{"formula": "Cs₂TlTeSe", "sg": "P2₁/m", "xc": "r2SCAN+rVV10", "plasma frequency [eV]": 2.41, "rms Fermi velocity [×10⁵ m/s]": 8.29, "resistivity times mean free path [×10⁻¹⁶ Ω m²]": 70.3, "lowest plasma frequency [eV]": 0.12, "highest plasma frequency [eV]": 4.16, "resistivity times mean free path along best axis [×10⁻¹⁶ Ω m²]": 23.5}